First-principles data

Calculations on Fe4Al3Ge [P4/mmm, No. 123] with PET-OMat-S (machine-learned potential) yield a bulk modulus of 166 GPa.
With MACE-MPA-0 (machine-learned potential), we obtain for Ti7Ge [Pm-3, No. 200] a longitudinal acoustic velocity (polycrystalline average) of 5.301 km s⁻¹, a polycrystalline transverse sound velocity of 2.196 km s⁻¹ and a θ_D^el of 291.7 K.
With GGA-PBEsol, we obtain for BaCdPt2Al [I-4m2] (remark: doubtful: it relaxed to a cell whose proportions differ from the given one's by over 8%) a C33 of 139.7 GPa, a C44 of 26.63 GPa, an isotropic Poisson ratio (VRH) of 0.390, a longitudinal acoustic velocity (polycrystalline average) of 3.428 km s⁻¹, a polycrystalline transverse sound velocity of 1.455 km s⁻¹ and a θ_D^el of 175.2 K.
Calculations on Zn3WN4 [I-42m, No. 121] with GGA-PBEsol yield a bulk modulus of 162 GPa.
With GFN1-xTB (tight binding), we obtain for Mo3S3Se2Te [P3m1, No. 156] (remark: doubtful: it relaxed to a cell whose proportions differ from the given one's by over 8%) a calculated min. direct gap of 0.349 eV.
Calculations on Li3Lu3Zn2Ag [P-62m] with SevenNet-l3i5 (machine-learned potential) yield a C44 of 25.09 GPa, a highest Γ-point phonon frequency of the simulation cell of 417.4 cm-1, a ΔH_mix relative to LiLuZn (P-62m) and LiLuAg (P-62m) of -18.75 meV atom⁻¹, an isotropic Poisson ratio (VRH) of 0.361, a longitudinal acoustic velocity (polycrystalline average) of 3.250 km s⁻¹ and a polycrystalline transverse sound velocity of 1.514 km s⁻¹.
Calculations on VZrTa2Ge2 [I4mm, No. 107] with r2SCAN-L yield a formation energy per atom of -0.33 eV per atom.
Calculations on CsIF6 [R-3, No. 148] (-1% biaxial strain in the (10-10) plane) with PET-MAD-S 1.6 (machine-learned potential) yield a mean atomic volume of 18.5 Å3/atom.
Calculations on NaHgBiS4 [I-4, No. 82] with DFT-LDA (remark: doubtful) yield a hole effective mass (harmonic mean over directions) of 1.569 mₑ.
With HSE06 hybrid DFT, we obtain for GaAlPSb [Pmm2, No. 25] a CBM effective mass of 0.17 mₑ.
With HSE12s, we obtain for delta-Pd2Al3 a lowest zone-center optical phonon frequency (negative if imaginary) of 146.9 cm-1.
With TM, we obtain for Hf2ZrWN4 [Pmm2] a mean atomic volume of 11.2 Å3/atom.
Calculations on CsLuO2 [R-3m, No. 166] with SG4 yield a calculated bandgap energy of 2.18 eV.
Calculations on GaAl2N3 [Immm, No. 71] (+0.75% biaxial strain in the (010) plane) with r2SCAN meta-GGA yield a longest Ga–X distance (X = first-shell neighbor) of 2.104 angstrom and a (010) out-of-plane strain of -0.633 %.
With optB88-vdW, we obtain for VRhZn [P4/nmm, No. 129] (-2% biaxial strain in the (001) plane) (remark: doubtful: the average over energy may be far from the value at the Fermi level itself, and can even change the other way) a DOS near E_F (about ±0.2 eV) of 0.675 states/eV per atom.
With mBEEF, we obtain for MgPb3SnTe5 [R3m] a mean atomic volume of 32.1 Å3/atom.